Ba2LaAlS5 (Cmc21), at 600 K | r2SCAN+rVV10 | frequency at 50% cumulative lattice thermal conductivity 40 cm⁻¹ | frequency at 90% cumulative lattice thermal conductivity 132 cm⁻¹